Computed values

- In2AuMg2 (space group I4/mmm, #139): r²SCAN number of 5d electrons per gold atom in filled states 9.8, occupied Au 5d band centre relative to EF -5.22 eV, number of 5s electrons per indium atom in filled states 1.4, occupied In 5s band centre relative to EF -4.91 eV, number of 5p electrons per indium atom in filled states 2.2, occupied In 5p band centre relative to EF -3.23 eV
- Pt3MgCa2 (space group R-3m, #166): r²SCAN number of 5d electrons per platinum atom in filled states 9.3, occupied Pt 5d band centre relative to EF -3.20 eV
- Ir2Nb2Sr (space group I4/mmm, #139): r²SCAN number of 4d electrons per niobium atom in filled states 4.3, occupied Nb 4d band centre relative to EF -2.81 eV, number of 5d electrons per iridium atom in filled states 7.9, occupied Ir 5d band centre relative to EF -3.63 eV
- Ti3Co4Sn (space group P4/mmm): r²SCAN number of 3d electrons per titanium atom in filled states 2.9, occupied Ti 3d band centre relative to EF -2.39 eV, number of 3d electrons per cobalt atom in filled states 7.8, occupied Co 3d band centre relative to EF -2.52 eV, number of 5s electrons per tin atom in filled states 1.4, occupied Sn 5s band centre relative to EF -8.96 eV
- Cr5LiTe8 (space group F-43m, #216): r2SCAN+rVV10 number of 3d electrons per chromium atom in filled states 4.9, occupied Cr 3d band centre relative to EF -1.99 eV, number of 5s electrons per tellurium atom in filled states 1.8, occupied Te 5s band centre relative to EF -11.03 eV, number of 5p electrons per tellurium atom in filled states 4.5, occupied Te 5p band centre relative to EF -2.64 eV
- Ag2TeF6 (space group P42/mnm): r²SCAN number of 2p electrons per fluorine atom in filled states 5.6, centre of gravity of the occupied F 2p states with respect to the top of the valence band -4.82 eV
- La2Y3Mg (space group P-1): r²SCAN number of 5d electrons per lanthanum atom in filled states 2.7, occupied La 5d band centre relative to EF -0.98 eV, number of 4f electrons per lanthanum atom in filled states 0.1, occupied La 4f band centre relative to EF -0.56 eV, number of 4d electrons per yttrium atom in filled states 2.0, occupied Y 4d band centre relative to EF -0.87 eV
- AuAgBa5 (space group P2_1/m, #11): r²SCAN number of 5p electrons per barium atom in filled states 6.0, occupied Ba 5p band centre relative to EF -14.63 eV, number of 4d electrons per silver atom in filled states 9.9, occupied Ag 4d band centre relative to EF -4.89 eV, number of 5d electrons per gold atom in filled states 9.8, occupied Au 5d band centre relative to EF -4.72 eV
- TiOSCl6 (space group P-1): r2SCAN+U+rVV10 number of 3d electrons per titanium atom in filled states 2.2, centre of gravity of the occupied Ti 3d states with respect to the top of the valence band -2.26 eV, number of 2p electrons per oxygen atom in filled states 4.7, centre of gravity of the occupied O 2p states with respect to the top of the valence band -4.25 eV, number of 3p electrons per sulfur atom in filled states 2.4, centre of gravity of the occupied S 3p states with respect to the top of the valence band -5.52 eV
- AgCs2Sb (space group Cmcm, #63): r2SCAN+rVV10 number of 5p electrons per cesium atom in filled states 6.0, centre of gravity of the occupied Cs 5p states with respect to the top of the valence band -9.63 eV, number of 4d electrons per silver atom in filled states 9.9, centre of gravity of the occupied Ag 4d states with respect to the top of the valence band -3.93 eV, number of 5s electrons per antimony atom in filled states 1.7, centre of gravity of the occupied Sb 5s states with respect to the top of the valence band -8.03 eV
- Rh2SnTe (space group P21/c): r²SCAN number of 5s electrons per tellurium atom in filled states 1.7, occupied Te 5s band centre relative to EF -12.94 eV, number of 5p electrons per tellurium atom in filled states 3.9, occupied Te 5p band centre relative to EF -5.11 eV
- La4FeSn (space group P-1): r²SCAN number of 5s electrons per tin atom in filled states 1.4, occupied Sn 5s band centre relative to EF -7.11 eV, number of 5p electrons per tin atom in filled states 2.9, occupied Sn 5p band centre relative to EF -1.81 eV